[r2SCAN] MgRh2Sb in Fm-3m: density = 9.30 g/cm³, energy above competing phases = 67 meV/atom, cohesive energy = 4.33 eV/atom, states at Fermi level = 0.54 per eV per atom
[r2SCAN] LiAcBi (0 0 1) surface in #129: adsorption energy of whole CH4 in r2SCAN = -0.10 eV
[r2SCAN+rVV10] Sr3ZnON2 in P4/mmm: energy of formation = -1.41 eV/atom
[HSE06+D3] GeSb₄Se₇ in #164: computed band gap = 0.11 eV
[r2SCAN] CaHf₁₅O₃₁ in #1: volume = 11.9 Å³/atom
[r2SCAN+rVV10] Li3MgAl2 in P21/m: elongation of the equilibrium shape = 1.1, flatness of the equilibrium shape = 1.06, share of the equilibrium shape on its main form of face = 16 %, mean surface energy of the equilibrium shape = 0.85 J/m², formation energy of a 5 nm particle = 0.012 eV per atom, sphericity of the equilibrium shape = 0.95
[PBEsol] Ru₅Rh₄ in #139: volume = 13.4 Å³/atom
[revTPSS] Ho₃Co₄Ga₄ in #217 (remark: 4f moments left out): net moment = 0.00 μB/atom
[r2SCAN] CaSnSe₂ (1 1 0) surface in #123: adsorption energy of whole H2 in r2SCAN = -0.10 eV
[r2SCAN] ZrGeTe₃ in #62: density = 5.40 g/cm³, energy above competing phases = 43 meV/atom, cohesive energy = 3.91 eV/atom
[r2SCAN] ordered YTe₀.₂₅S₀.₇₅ in #194: elongation of the equilibrium shape = 1.09, flatness of the equilibrium shape = 1, share of the equilibrium shape on its main form of face = 53 %, mean surface energy of the equilibrium shape = 0.87 J/m², formation energy of a 5 nm particle = -1.937 eV per atom, sphericity of the equilibrium shape = 0.95
[r2SCAN] Ni₃₁Si in #139: bulk modulus = 220 GPa
[r2SCAN] Sb₅Se₈ in #216: density = 4.97 g/cm³, energy above competing phases = 76 meV/atom, cohesive energy = 2.73 eV/atom, states at Fermi level = 0.42 per eV per atom
[r2SCAN] Ca₄TiN₄ (1 1̄ 2) surface in #2: surface energy = 1.21 J/m2
[r2SCAN] HfTa₂N₄ in #63: energy of formation = -1.44 eV/atom
[r2SCAN] Lu2Sn2O7 in Fd-3m: electronic permittivity = 4.06, lowest optical vibration at Γ = 52 cm⁻¹, highest vibration at Γ, with the longitudinal shift = 764 cm⁻¹
[r2SCAN] Hf₄PdC₃ in #194: bulk modulus = 202 GPa
[r2SCAN] CaNi₅B₂ (0 1 1) surface in #71, spin-restricted: surface energy = 2.01 J/m2
[RPBE] La₂AlGe₂ (1 2 1) surface in #71: adsorption energy of whole N2 in RPBE = -0.17 eV
[r2SCAN] Hf₅N₄ in #87: energy of formation = -1.70 eV/atom
[r2SCAN+rVV10] Cu₂SnTe₃ (0 1 1) surface in #44: surface energy = 0.49 J/m2
[r2SCAN+rVV10] Li3Y5S8 in R-3m: density = 3.70 g/cm³, energy above competing phases = 5 meV/atom, cohesive energy = 5.39 eV/atom, states at Fermi level = 0.21 per eV per atom
[r2SCAN+rVV10] Ca₃Al₂P₄ in #15: net moment = 0.00 μB/atom
[r2SCAN] ScZr2Ga2 in P4/mbm, (310) surface: adsorption energy of H by r2SCAN = -1.45 eV